Relaxed structures from a DFT study of Ta substituting for Cu at the coincidence interface of Al-terminated θ-CuAl2(001) with O-terminated α-quartz SiO2(0001)

They can include metastable forms and reference structures, such as a clean host or a free molecule. Learned potentials proposed many of the starting structures, and made any amorphous part.

A periodic cell (Al64Cu31Ta), relaxed in r2SCAN:
96
Lattice="12.0028 0 0 0 12.0028 0 0 0 9.5995" pbc="T T T"
Ta 0.041 0.017 1.2
Cu 6.034 0.018 1.197
Cu 3.094 3.079 1.196
Cu 8.978 3.079 1.198
Cu 0.038 6.02 1.196
Cu 6.04 6.019 1.198
Cu 3.094 8.962 1.196
Cu 8.979 8.967 1.199
Al 4.028 1.01 2.428
Al 9.887 1.024 2.416
Al 6.997 2.052 2.41
Al 1.041 2.171 2.424
Al 5.108 3.989 2.407
Al 11.041 4.016 2.427
Al 2.072 5.06 2.412
Al 8.069 5.091 2.408
Al 4.01 6.949 2.407
Al 10.004 6.981 2.412
Al 1.029 8.028 2.427
Al 6.967 8.05 2.409
Al 11.032 9.873 2.426
Al 5.076 9.985 2.41
Al 2.188 11.01 2.425
Al 8.04 11.028 2.428
Cu 6.038 0.018 3.614
Cu 3.068 3.028 3.6
Cu 9.028 3.047 3.601
Cu 0.034 6.02 3.612
Cu 6.038 6.02 3.606
Cu 3.048 8.985 3.601
Cu 9.007 9.01 3.604
Cu 0.032 0.018 3.658
Al 2.096 0.988 4.803
Al 8.101 0.974 4.79
Al 5.103 2.079 4.814
Al 11.066 2.079 4.811
Al 0.993 3.954 4.788
Al 6.994 3.983 4.797
Al 4.004 5.058 4.8
Al 9.981 5.081 4.815
Al 2.094 6.955 4.814
Al 8.074 6.978 4.801
Al 5.084 8.06 4.796
Al 11.082 8.083 4.792
Al 1.005 9.959 4.805
Al 6.97 9.961 4.814
Al 9.981 11.048 4.812
Al 3.976 11.063 4.786
Cu 0.038 0.018 5.999
Cu 6.038 0.018 5.997
Cu 3.052 3.032 5.997
Cu 9.022 3.032 5.997
Cu 0.036 6.018 5.995
Cu 6.038 6.02 5.998
Cu 3.051 9.007 5.996
Cu 9.024 9.007 5.999
Al 3.977 0.977 7.206
Al 9.979 0.99 7.191
Al 1.004 2.081 7.183
Al 6.97 2.076 7.18
Al 5.082 3.982 7.193
Al 11.08 3.956 7.2
Al 2.096 5.086 7.175
Al 8.075 5.061 7.195
Al 4.001 6.978 7.197
Al 9.982 6.957 7.179
Al 0.994 8.082 7.198
Al 6.998 8.056 7.194
Al 5.104 9.964 7.178
Al 11.07 9.96 7.192
Al 2.097 11.051 7.186
Al 8.102 11.066 7.208
Cu 0.041 0.02 8.34
Cu 6.036 0.019 8.381
Cu 9.006 3.032 8.392
Cu 3.047 3.053 8.391
Cu 0.036 6.019 8.379
Cu 6.039 6.021 8.389
Cu 3.071 9.012 8.39
Cu 9.031 8.992 8.394
Al 2.185 1.031 9.572
Al 8.037 1.017 9.566
Al 5.081 2.055 9.584
Al 11.026 2.165 9.576
Al 1.026 4.012 9.561
Al 6.964 3.989 9.588
Al 4.01 5.092 9.585
Al 10.004 5.061 9.581
Al 2.07 6.982 9.579
Al 8.069 6.953 9.589
Al 11.044 8.028 9.566
Al 5.111 8.05 9.59
Al 1.044 9.866 9.568
Al 6.994 9.984 9.583
Al 4.029 11.028 9.568
Al 9.887 11.024 9.573

A periodic cell (Al60Cu29O60Si25Ta), relaxed in r2SCAN with the first 33 atoms held:
175
Lattice="6.0007 6.0007 0 -12.0015 6.0007 0 0.1169 0.6609 22.6178" pbc="T T T"
Al 0.619 3.66 0.053
Al -5.55 5.508 0.087
Al 3.239 3.536 0.199
Al -7.924 4.222 0.271
Cu -5.971 8.107 0.367
Cu 0.267 1.267 0.821
Al 4.254 6.035 0.824
Al -0.19 6.169 0.822
Cu -5.81 2.96 0.87
Al -7.875 6.956 1.012
Cu -3.74 4.125 1.244
Al -4.161 9.247 1.242
Si 0.973 8.276 19.82
Si -8.948 5.575 20.029
Si -3.844 6.82 20.084
Si -0.735 3.488 20.204
Si -7.188 10.127 20.227
O -0.461 8.734 20.315
O -10.153 6.341 20.795
O -2.442 6.659 20.939
O -5.091 6.608 21.023
O 2.003 7.923 21.016
O -8.457 9.69 21.11
O -2.273 10.514 21.092
O 0.512 3.317 21.195
O -2.027 3.926 21.155
Al -1.923 8.589 21.187
O -5.868 10.186 21.176
Cu -9.641 8.009 22.038
Al -5.25 11.638 22.083
Al -3.192 2.905 22.272
Al -2.028 5.475 22.258
Cu 2.129 6.307 22.436
Cu -2.006 7.801 1.084
Cu -9.883 5.69 1.431
Cu -1.13 3.569 1.772
Cu -4.187 6.727 1.764
Cu 1.942 7.045 1.798
Cu -7.155 9.657 1.942
Al -2.223 5.632 2.893
Al 0.865 4.744 2.995
Al -5.209 4.741 3.085
Al -6.13 7.639 3.097
Al -0.207 7.654 3.108
Al -9.257 8.756 3.139
Al -0.306 1.567 3.163
Al -3.19 2.835 3.275
Al 3.792 5.59 3.298
Al -8.062 5.675 3.265
Al -3.031 8.509 3.34
Al -5.058 10.438 3.369
Cu -10.197 6.629 4.115
Cu -1.085 9.646 4.204
Cu -1.088 3.683 4.279
Cu 1.835 6.708 4.261
Cu -4.16 6.628 4.363
Cu -7.162 9.602 4.385
Al -0.149 5.709 5.445
Al -8.14 7.533 5.413
Al -2.073 1.653 5.494
Al 0.948 2.626 5.463
Al -5.053 2.734 5.461
Al -3.123 4.646 5.516
Al 2.749 4.594 5.502
Al -6.147 5.675 5.494
Al -3.185 10.504 5.458
Al -6.231 11.683 5.468
Al -2.102 7.518 5.585
Al -5.144 8.667 5.606
Cu -10.191 6.478 6.626
Cu -1.113 9.599 6.573
Cu -1.044 3.681 6.678
Cu 1.911 6.714 6.726
Cu -4.168 6.65 6.812
Cu -7.29 9.579 6.796
Al -7.943 5.67 7.626
Al 4.04 5.891 7.692
Al -0.2 7.417 7.741
Al -4.947 4.513 7.834
Al 1.127 4.587 7.779
Al -9.22 8.305 7.872
Al -3.163 8.712 7.934
Al 0.048 1.657 8.04
Al -2.951 2.689 7.968
Al -2.206 5.615 8.033
Al -5.399 10.519 7.981
Al -6.198 7.741 8.072
Cu -0.93 9.448 8.872
Cu -0.878 3.752 9.083
Cu -10.03 6.168 9.063
Cu 2.144 6.565 9.261
Cu -4.198 6.861 9.314
Ta -7.877 9.922 9.484
Al -8.499 4.604 10.119
Al -7.973 7.157 10.083
Al 0.904 8.568 10.06
Al -5.909 5.34 10.233
Al 1.152 4.267 10.397
Al -2.088 7.843 10.392
Al -2.2 2.619 10.664
Al -5.706 11.118 10.658
Al -5.715 8.324 10.824
Al -1.459 5.341 10.921
Al -10.381 7.788 10.851
Al 3.395 5.798 11.251
O -5.137 3.948 11.387
O -2.446 9.459 11.56
O -4.934 9.784 11.723
O -2.586 4.076 11.841
O 0.115 5.043 11.837
O -11.368 6.558 11.843
O -8.825 7.536 11.784
O -1.762 1.354 11.899
O -6.306 7.685 12.39
Si -4.054 4.198 12.595
O 2.464 5.737 12.713
Si -3.626 9.569 12.687
Si -0.532 0.945 12.917
Si -7.771 7.884 12.987
Si 0.956 5.579 13.146
O -4.305 5.668 13.188
O -3.554 8.188 13.486
O -8.065 9.38 13.55
O -0.124 2.235 13.737
O 0.282 6.968 13.663
O -3.542 10.831 13.667
O -4.191 3.099 13.762
O 5.214 5.665 13.844
O -8.023 6.892 14.234
Si -3.887 6.814 14.251
O 0.934 4.512 14.357
Si -7.394 10.371 14.629
Si 1.021 8.007 14.672
Si 0.061 3.303 14.93
Si -8.84 5.671 14.864
O -2.553 6.288 14.997
O -1.372 3.9 15.343
O -5.051 7.117 15.319
O -6.228 9.53 15.398
O 2.083 7.171 15.549
O -7.823 4.684 15.603
O -0.078 8.716 15.613
O 3.548 4.907 15.703
O -9.968 6.232 15.873
O 0.791 2.57 16.147
Si -2.052 5.178 16.064
Si -5.705 8.257 16.262
Si 2.701 6.019 16.508
Si -0.924 9.738 16.53
O -3.339 4.525 16.779
Si -10.534 7.33 16.925
O -0.996 5.932 17.026
O -6.885 7.49 17.059
O 1.527 5.205 17.28
O -4.576 8.816 17.281
O -5.909 4.654 17.385
O 3.698 6.808 17.496
O -1.949 8.94 17.511
O -11.679 6.625 17.815
O -9.344 7.942 17.836
Si -4.406 4.655 17.973
Si 0.212 5.707 18.093
Si -3.367 9.23 18.237
Si -7.814 7.787 18.354
Si 4.899 6.798 18.569
O -4.025 6.06 18.686
O -3.472 10.761 18.719
O 0.713 7.051 18.796
O -4.252 3.449 19.003
O -7.125 9.104 18.974
O -0.379 4.664 19.158
O -1.13 2.18 19.379
O -7.831 6.616 19.475
O 4.648 5.613 19.613
O -3.426 8.394 19.673

A periodic cell (Al60Cu29O60Si25Ta), relaxed in r2SCAN with the first 33 atoms held:
175
Lattice="6.0007 6.0007 0 -12.0015 6.0007 0 0.1169 0.6609 22.6178" pbc="T T T"
Al 0.619 3.66 0.053
Al -5.55 5.508 0.087
Al 3.239 3.536 0.199
Al -7.924 4.222 0.271
Cu -5.971 8.107 0.367
Cu 0.267 1.267 0.821
Al 4.254 6.035 0.824
Al -0.19 6.169 0.822
Cu -5.81 2.96 0.87
Al -7.875 6.956 1.012
Cu -3.74 4.125 1.244
Al -4.161 9.247 1.242
Si 0.973 8.276 19.82
Si -8.948 5.575 20.029
Si -3.844 6.82 20.084
Si -0.735 3.488 20.204
Si -7.188 10.127 20.227
O -0.461 8.734 20.315
O -10.153 6.341 20.795
O -2.442 6.659 20.939
O -5.091 6.608 21.023
O 2.003 7.923 21.016
O -8.457 9.69 21.11
O -2.273 10.514 21.092
O 0.512 3.317 21.195
O -2.027 3.926 21.155
Al -1.923 8.589 21.187
O -5.868 10.186 21.176
Cu -9.641 8.009 22.038
Al -5.25 11.638 22.083
Al -3.192 2.905 22.272
Al -2.028 5.475 22.258
Cu 2.129 6.307 22.436
Cu -2.005 7.805 1.073
Cu -9.868 5.675 1.421
Cu -1.14 3.56 1.724
Cu -4.196 6.745 1.766
Cu 1.925 7.029 1.819
Cu -7.15 9.679 1.964
Al -2.217 5.625 2.837
Al 0.863 4.766 2.972
Al -0.273 1.598 3.146
Al -5.206 4.752 3.074
Al -6.129 7.675 3.109
Al -0.211 7.701 3.113
Al -9.232 8.841 3.228
Al -3.174 2.829 3.255
Al 3.797 5.607 3.349
Al -8.064 5.713 3.287
Al -2.981 8.558 3.319
Al -5.018 10.475 3.402
Cu -10.173 6.684 4.138
Cu -7.076 3.707 4.242
Cu -1.067 3.706 4.212
Cu -4.127 6.666 4.32
Cu 1.827 6.73 4.29
Cu -7.119 9.651 4.44
Al -3.069 4.685 5.397
Al -2.042 1.636 5.477
Al 0.952 2.672 5.457
Al -5.01 2.826 5.455
Al -0.132 5.703 5.455
Al -6.154 5.776 5.469
Al -8.136 7.637 5.512
Al -2.012 7.602 5.55
Al -3.175 10.589 5.523
Al -6.19 11.731 5.531
Al -5.11 8.682 5.617
Al 2.774 4.594 5.653
Cu -1.031 3.64 6.622
Cu -1.079 9.704 6.617
Cu -10.12 6.63 6.668
Cu -4.053 6.687 6.724
Cu 1.94 6.716 6.714
Cu -7.196 9.62 6.888
Al -3.129 2.843 7.742
Al -1.92 5.669 7.704
Al -7.937 5.818 7.679
Al -5.09 4.724 7.84
Al -0.077 7.676 7.754
Al -0.071 1.598 7.918
Al -3.14 8.769 7.901
Al -5.204 10.639 7.876
Al 0.885 4.789 7.978
Al 3.91 5.782 7.961
Al -9.279 8.686 8.033
Al -5.948 7.774 8.196
Cu -1.032 9.613 8.938
Cu -1.163 3.648 9.023
Cu -10.007 6.385 9.1
Cu 1.986 6.991 9.189
Ta -3.778 6.59 9.39
Cu -7.258 9.804 9.414
Al -7.95 7.45 10.105
Al -8.452 4.907 10.259
Al -5.861 5.335 10.406
Al 0.485 8.462 10.389
Al -2.477 2.374 10.596
Al 0.643 4.085 10.58
Al -2.163 8.163 10.624
Al -5.525 11.065 10.603
Al 3.336 5.536 10.681
Al -1.984 5.162 10.82
Al 1.503 1.77 11.001
Al -5.381 8.026 10.985
O -5.373 3.86 11.64
O -2.467 9.736 11.72
O -0.445 5.068 11.836
O 1.989 5.146 11.811
O 4.015 6.983 11.786
O -8.857 7.68 11.789
O -4.994 9.736 11.779
O -2.795 3.76 11.851
O -11.483 6.457 11.88
O -6.343 7.657 12.456
Si -4.155 4.1 12.702
Si -3.701 9.617 12.779
Si -0.742 0.826 12.858
Si 0.772 5.447 12.855
Si -7.807 7.888 13.025
O -4.244 5.61 13.251
O 0.527 6.922 13.465
O -3.546 8.182 13.494
O -0.471 2.211 13.607
O -8.098 9.373 13.602
O -3.736 10.824 13.822
O 5.091 5.649 13.929
O -4.196 3.107 13.967
O 0.927 4.391 14.069
O -8.124 6.861 14.225
Si -3.839 6.793 14.272
Si 1.048 7.879 14.683
Si -7.401 10.313 14.702
Si 0.046 3.226 14.761
Si -8.832 5.605 14.915
O -2.483 6.294 15.001
O -1.244 3.929 15.404
O -7.718 4.576 15.44
O -5 7.082 15.352
O -6.192 9.481 15.391
O 2.085 7.001 15.532
O -0.136 8.476 15.606
O 0.929 2.426 15.833
O 3.555 4.769 15.827
Si -1.987 5.191 16.082
O -9.822 6.104 16.077
Si -5.684 8.217 16.279
Si -0.894 9.636 16.454
Si 2.7 5.917 16.566
O -3.259 4.522 16.805
Si -10.493 7.337 16.883
O -0.974 5.982 17.053
O -6.896 7.475 17.052
O -5.84 4.559 17.256
O 1.508 5.124 17.325
O -4.582 8.798 17.306
O 3.667 6.776 17.519
O -1.96 8.963 17.481
O 0.297 0.734 17.754
O -9.36 8.034 17.812
Si -4.381 4.639 17.95
Si 0.214 5.705 18.12
Si -3.364 9.232 18.239
Si -7.835 7.81 18.338
Si 4.896 6.814 18.562
O -4.064 6.056 18.683
O -3.489 10.754 18.732
O 0.749 7.043 18.799
O -4.255 3.449 19.002
O -7.126 9.11 18.966
O -0.407 4.678 19.173
O -1.153 2.19 19.376
O -7.859 6.627 19.444
O 4.698 5.615 19.599
O -3.408 8.386 19.666

A periodic cell (Al60Cu29O60Si25Ta), relaxed in r2SCAN with the first 33 atoms held:
175
Lattice="6.0007 6.0007 0 -12.0015 6.0007 0 0.1169 0.6609 22.6178" pbc="T T T"
Al 0.619 3.66 0.053
Al -5.55 5.508 0.087
Al 3.239 3.536 0.199
Al -7.924 4.222 0.271
Cu -5.971 8.107 0.367
Cu 0.267 1.267 0.821
Al 4.254 6.035 0.824
Al -0.19 6.169 0.822
Cu -5.81 2.96 0.87
Al -7.875 6.956 1.012
Cu -3.74 4.125 1.244
Al -4.161 9.247 1.242
Si 0.973 8.276 19.82
Si -8.948 5.575 20.029
Si -3.844 6.82 20.084
Si -0.735 3.488 20.204
Si -7.188 10.127 20.227
O -0.461 8.734 20.315
O -10.153 6.341 20.795
O -2.442 6.659 20.939
O -5.091 6.608 21.023
O 2.003 7.923 21.016
O -8.457 9.69 21.11
O -2.273 10.514 21.092
O 0.512 3.317 21.195
O -2.027 3.926 21.155
Al -1.923 8.589 21.187
O -5.868 10.186 21.176
Cu -9.641 8.009 22.038
Al -5.25 11.638 22.083
Al -3.192 2.905 22.272
Al -2.028 5.475 22.258
Cu 2.129 6.307 22.436
Cu -2.009 7.803 1.083
Cu -9.88 5.691 1.431
Cu -1.154 3.578 1.732
Cu -4.203 6.745 1.766
Cu 1.935 7.026 1.8
Cu -7.139 9.668 1.958
Al -2.224 5.638 2.865
Al 0.865 4.75 2.953
Al -0.336 1.576 3.124
Al -5.215 4.769 3.08
Al -6.135 7.652 3.14
Al -0.216 7.689 3.111
Al -3.223 2.839 3.249
Al -9.229 8.804 3.153
Al 3.763 5.586 3.318
Al -8.046 5.702 3.266
Al -3.017 8.523 3.34
Al -5.037 10.427 3.38
Cu -10.189 6.65 4.041
Cu -7.091 3.697 4.206
Cu -1.113 3.704 4.209
Cu 1.817 6.721 4.265
Cu -4.134 6.638 4.38
Cu -7.169 9.629 4.442
Al 0.946 2.656 5.342
Al -2.106 1.658 5.431
Al -5.053 2.788 5.441
Al -0.198 5.752 5.358
Al -6.225 11.68 5.398
Al -3.096 4.663 5.518
Al -6.121 5.72 5.52
Al -8.162 7.604 5.474
Al -3.176 10.549 5.466
Al 2.707 4.6 5.592
Al -2.105 7.584 5.59
Al -5.135 8.659 5.652
Cu -1.014 3.665 6.608
Cu -10.12 6.557 6.579
Cu -1.096 9.675 6.571
Cu 1.916 6.808 6.721
Cu -4.095 6.64 6.872
Cu -7.29 9.596 6.894
Al -0.256 1.226 7.464
Al -7.985 5.809 7.651
Al -0.25 7.589 7.707
Al 0.803 5.004 7.811
Al -2.898 2.714 7.936
Al -4.957 4.534 7.889
Al -3.186 8.722 7.939
Al -5.186 10.525 7.886
Al 2.426 2.728 8.032
Al 3.689 5.602 8.03
Al -2.067 5.477 8.067
Al -6.097 7.706 8.127
Cu -1.059 9.625 8.871
Cu -10.242 6.483 9.058
Ta -0.372 3.133 9.174
Cu 2.016 6.937 9.329
Cu -4.109 6.734 9.441
Cu -7.268 9.722 9.426
Al -8.691 4.78 10.096
Al -8.173 7.401 10.063
Al -6.07 5.393 10.262
Al 0.476 8.525 10.323
Al -2.16 7.948 10.39
Al 0.901 4.876 10.491
Al -5.621 11.13 10.649
Al -2.325 2.374 10.771
Al -1.76 5.033 10.754
Al 3.486 5.564 10.86
Al -5.7 8.165 10.868
Al 1.217 1.937 10.964
O -2.58 9.572 11.522
O -5.418 3.96 11.551
O -9.09 7.896 11.728
O -2.838 3.922 11.798
O -5.066 9.719 11.764
O -0.383 5.289 11.925
O 2.052 5.149 11.964
O -11.492 6.493 11.967
O 3.95 6.979 12.05
O -6.548 7.691 12.364
Si -4.222 4.207 12.634
Si -3.713 9.57 12.686
Si -0.709 0.847 12.994
Si 0.807 5.504 12.995
Si -7.995 8.002 12.954
O -4.349 5.719 13.155
O -3.563 8.181 13.471
O 0.61 6.995 13.552
O -8.125 9.497 13.574
O -0.416 2.269 13.666
O -3.657 10.8 13.705
O -4.207 3.233 13.918
O 5.2 5.689 14.092
O 0.917 4.454 14.204
Si -3.87 6.805 14.247
O -8.311 6.982 14.164
Si 1.105 8.01 14.714
Si -7.42 10.344 14.746
Si -8.867 5.64 14.84
Si 0.053 3.256 14.86
O -2.521 6.235 14.939
O -7.68 4.703 15.397
O -5.005 7.091 15.354
O -6.26 9.45 15.425
O -1.254 3.918 15.505
O 2.164 7.169 15.578
O -0.104 8.588 15.616
O 3.501 4.818 15.828
O 0.938 2.435 15.904
O -9.888 6.057 16.016
Si -2.047 5.194 16.093
Si -5.709 8.201 16.296
Si -0.918 9.73 16.435
Si 2.667 5.984 16.568
O -3.348 4.532 16.767
Si -10.507 7.278 16.887
O -1.089 6.027 17.091
O -6.902 7.436 17.071
O 1.414 5.2 17.232
O -5.904 4.62 17.319
O -4.622 8.799 17.327
O -2.013 9.015 17.4
O 3.63 6.764 17.584
O -11.73 6.68 17.745
O -9.365 7.946 17.824
Si -4.421 4.652 17.959
Si 0.15 5.734 18.104
Si -3.384 9.244 18.227
Si -7.836 7.786 18.353
Si 4.89 6.803 18.579
O -4.057 6.056 18.685
O -3.496 10.764 18.73
O 0.723 7.045 18.804
O -4.265 3.446 18.988
O -7.153 9.115 18.956
O -0.411 4.668 19.155
O -1.134 2.188 19.375
O -7.839 6.621 19.476
O 4.699 5.622 19.632
O -3.394 8.385 19.649

A periodic cell (Al60Cu29O60Si25Ta), relaxed in r2SCAN with the first 33 atoms held:
175
Lattice="6.0007 6.0007 0 -12.0015 6.0007 0 0.1169 0.6609 22.6178" pbc="T T T"
Al 0.619 3.66 0.053
Al -5.55 5.508 0.087
Al 3.239 3.536 0.199
Al -7.924 4.222 0.271
Cu -5.971 8.107 0.367
Cu 0.267 1.267 0.821
Al 4.254 6.035 0.824
Al -0.19 6.169 0.822
Cu -5.81 2.96 0.87
Al -7.875 6.956 1.012
Cu -3.74 4.125 1.244
Al -4.161 9.247 1.242
Si 0.973 8.276 19.82
Si -8.948 5.575 20.029
Si -3.844 6.82 20.084
Si -0.735 3.488 20.204
Si -7.188 10.127 20.227
O -0.461 8.734 20.315
O -10.153 6.341 20.795
O -2.442 6.659 20.939
O -5.091 6.608 21.023
O 2.003 7.923 21.016
O -8.457 9.69 21.11
O -2.273 10.514 21.092
O 0.512 3.317 21.195
O -2.027 3.926 21.155
Al -1.923 8.589 21.187
O -5.868 10.186 21.176
Cu -9.641 8.009 22.038
Al -5.25 11.638 22.083
Al -3.192 2.905 22.272
Al -2.028 5.475 22.258
Cu 2.129 6.307 22.436
Cu -2.011 7.816 1.108
Cu -9.873 5.667 1.355
Cu -1.17 3.681 1.74
Cu -4.246 6.778 1.795
Cu 1.894 7.043 1.832
Cu -7.184 9.733 1.967
Al -2.27 5.714 2.871
Al -0.396 1.702 3.127
Al 2.677 2.898 3.12
Al -5.183 4.784 3.145
Al 0.781 4.851 3.066
Al -6.189 7.748 3.12
Al -0.251 7.792 3.123
Al -3.226 2.847 3.28
Al 3.706 5.7 3.339
Al -8.181 5.813 3.287
Al -5.115 10.569 3.349
Al -3.002 8.644 3.355
Cu -10.298 6.782 4.142
Cu -1.187 3.835 4.242
Cu -7.141 3.836 4.265
Cu -4.182 6.786 4.351
Cu 1.741 6.795 4.36
Cu -7.212 9.746 4.43
Al 0.787 2.779 5.37
Al -3.236 4.756 5.421
Al -6.289 5.95 5.423
Al -8.32 7.812 5.426
Al -5.174 2.853 5.484
Al 5.694 5.836 5.536
Al -3.37 10.771 5.477
Al -2.221 1.702 5.552
Al 2.714 4.696 5.617
Al -0.271 5.86 5.583
Al -5.197 8.783 5.626
Al -2.122 7.756 5.658
Cu -1.301 3.744 6.637
Cu -7.382 4.044 6.656
Cu -10.295 6.809 6.7
Cu -4.283 6.693 6.756
Cu 1.733 6.658 6.911
Cu -7.27 9.703 6.898
Al -8.054 6.166 7.509
Al 0.928 4.269 7.644
Al -3.453 3.011 7.707
Al -5.237 10.685 7.85
Al -0.224 1.713 7.948
Al -2.184 5.869 7.882
Ta -0.39 8.188 7.933
Al -3.283 8.658 7.928
Al -5.463 4.91 8.011
Al 3.881 5.78 8.014
Al -6.073 7.91 8.178
Al -9.162 8.604 8.295
Cu -1.261 3.812 9.019
Cu -9.93 6.268 9.081
Cu -4.164 6.74 9.309
Cu 2.249 7.16 9.287
Al 0.123 6.109 9.38
Al -7.866 4.254 9.535
Cu -7.204 9.844 9.498
Al 0.833 8.873 10.084
Al -7.907 6.948 10.174
Al -1.999 7.59 10.214
Al 0.591 3.735 10.507
Al -5.772 5.566 10.565
Al -5.364 11.037 10.582
Al -2.277 2.43 10.682
Al 3.325 5.583 10.811
Al -5.618 8.234 10.884
Al -1.697 5.165 11.086
Al -10.313 7.582 11.062
O -2.145 9.216 11.253
O -5.268 3.981 11.547
O -4.626 9.655 11.537
O 4.236 7.041 11.777
O -2.709 3.856 11.94
O -8.696 7.434 11.857
O -0.168 4.699 12.018
O -11.316 6.311 11.962
O 2.357 5.277 12.24
Si -3.274 9.419 12.432
O -6.204 7.881 12.534
Si -4.123 4.088 12.729
Si -0.597 0.739 12.886
Si 0.981 5.295 13.025
Si -7.688 7.823 13.095
O -4.277 5.591 13.265
O -3.312 8.055 13.294
O -3.185 10.679 13.431
O 0.464 6.746 13.576
O -0.267 2.085 13.674
O -8.173 9.227 13.731
O -4.272 2.999 13.882
O 5.109 5.518 13.868
Si -3.731 6.795 14.21
O 1.08 4.287 14.288
O -7.825 6.721 14.268
Si 1.019 7.784 14.693
Si -7.416 10.246 14.72
Si 0.101 3.14 14.844
Si -8.714 5.485 14.767
O -2.418 6.217 14.951
O -1.267 3.838 15.322
O -4.853 7.181 15.289
O -6.187 9.463 15.427
O -7.794 4.471 15.586
O 2.106 7.002 15.576
O -0.132 8.432 15.62
O -9.925 6.034 15.71
O 3.591 4.777 15.848
O 0.846 2.366 16.021
Si -1.931 5.122 16.042
Si -5.587 8.225 16.278
Si -0.858 9.567 16.518
Si 2.755 5.924 16.599
O -3.199 4.511 16.82
Si -10.454 7.143 16.799
O -0.867 5.888 16.977
O -6.703 7.412 17.117
O -5.782 4.531 17.235
O -4.479 8.835 17.278
O 1.61 5.124 17.423
O 3.768 6.797 17.495
O -1.856 8.879 17.601
O -9.229 7.774 17.651
O -11.601 6.526 17.766
Si -4.335 4.631 17.951
Si 0.259 5.688 18.127
Si -7.748 7.739 18.322
Si -3.294 9.221 18.26
Si 4.992 6.777 18.545
O -4.04 6.058 18.678
O -3.419 10.759 18.704
O 0.73 7.07 18.772
O -7.171 9.111 18.95
O -4.235 3.455 19.021
O -0.416 4.713 19.203
O -1.023 2.183 19.323
O -7.822 6.622 19.495
O 4.701 5.622 19.616
O -3.421 8.398 19.694
